Calculated properties

formula  space group  system  expt.  functional  K0 [GPa]
CaMg2AsP  P3m1, no. 156  superlattice with 1/1 periodicity  -  PET-MAD-S 1.6 (machine-learned potential)  54
Hg2ZnSSe2  Imm2, no. 44  -  -  DFT (PBEsol)  58
ordered Mo2Si0.75Ge0.25  P422, no. 89  -  -  PET-MAD-S 1.6 (machine-learned potential)  208
hexagonal close-packed Pb  -  -  bulk modulus = 46.63 GPa (hcp, high-pressure phase, extrapolated to zero pressure, diamond anvil XRD)  DFT (PBEsol)  48
NbRh7  Fm-3m  -  -  PET-MAD-S 1.6 (machine-learned potential)  245
WFe2Ni  I4/mmm, no. 139  -  -  DFT (PBEsol)  263
ZnAlGaSe4  I-4  -  -  DFT (PBEsol)  42
CrCo5  P4/mmm, no. 123  -  -  DFT (PBEsol)  227